crystal	case	theory	remark	result
near-interface Ge vacancy in a pseudomorphic Si₀.₅Ge₀.₅/Si(001) heterostructure	d_int = 7.7 Å in Si₀.₅Ge₀.₅ (interface #1), 1NN shell: 3 Ge, 1 Si	TASK	one site in one model; a nearby site is lower; a lower state of another sort isn't counted; the same calculation in HSE06 missed its lab check	transition level above valence band of Si0.5Ge0.5 (0/-1) 0.19 eV
Si_2Ge≡Ge• dangling bond with added F, near the SiO₂/relaxed Si₀.₅Ge₀.₅(001) interface	d_int = 0.9 Å (in Si₀.₅Ge₀.₅, from interface #1)	TASK	one site in one model; one charge is only metastable; a lower structure may be missing; the passivant doesn't stay bonded at the defect; the defect moves or rebonds away from this site; the same calculation in HSE06 missed its lab check	transition level above valence band of Si0.5Ge0.5 (0/-1) 1.48 eV; transition level above valence band of Si0.5Ge0.5 (0/-2) 1.32 eV; transition level above valence band of Si0.5Ge0.5 (-1/-2) 1.16 eV
near-interface hydrogen interstitial in HfO₂/SiO₂/strained Si₀.₅Ge₀.₅(001) (lattice-matched in plane to Si)	1.3 Å deep in a-SiO₂ from interface 1 (top (001) surface of Si₀.₅Ge₀.₅), bonded to 1 Si at q = +1, to 1 Si at q = -1	TASK	one site in one model; one charge is only metastable; its rebonding leaves an atom further out short of a bond; the same calculation in HSE06 missed its lab check	transition level above valence band of Si0.5Ge0.5 (0/-1) -0.38 eV